Gd₂Cu₂As₃O (space group P2₁/m), (0 0 1) surface plane; r²SCAN; surface energy: 1.2 J/m²
AgF (space group Pm-3m), (111) surface; r²SCAN; surface energy: 0.5 J/m²
orthorhombic SnWO₄, (1 0 0) surface plane; r²SCAN; surface energy: 0.4 J/m²
Nb₃Mo₃AlSn (space group R3), (123̄2) surface plane; r²SCAN+rVV10; surface energy: 2.8 J/m²